Computed values

1. C-doped Σ3 (111)[1-10] coherent twin grain boundary of fcc Cu, interstitial impurity, 1.51 impurity atoms per nm²: DFT-r2SCAN (remark: the solute's site lies off the boundary plane) nearest-neighbour C–Cu spacing (minimum) 1.91 angstrom, Bader charge of the C solute -1.01 e, expansion normal to the boundary relative to the clean boundary 0.07 angstrom